clean Si(001)-2×1, reaction Si2Cl6(g) → Si2Cl5* + Cl* (dissociative adsorption; the two halves go to the two atoms of one dimer) at whichever two nearby dimer atoms give the lowest path (bare Si and bare Si), 2.36 nm² cell by r2SCAN+rVV10 -> length of the new Si-Si bond in the product 2.35 Å, length of the new Cl-Si bond in the product 2.07 Å